Nb5B6 [Cmmm], (110) top surface, current along [001], single crystal, fully diffuse surfaces, setting with a < b
functional: r2SCAN + a Boltzmann size-effect model
remark: not checked against measurements; its bulk resistivity comes from a calculation that missed its lab check
thin-film resistivity at 295 K and 5 nm thickness: 30.6 micro-ohm cm
thin-film resistivity at 295 K and 10 nm thickness: 22.3 micro-ohm cm
thin-film resistivity at 295 K and 20 nm thickness: 17.8 micro-ohm cm